We ran BEEF-vdW on TiAuAl intermetallic in Immm, orthorhombic and found that its atomic volume is 17 Å³ per atom.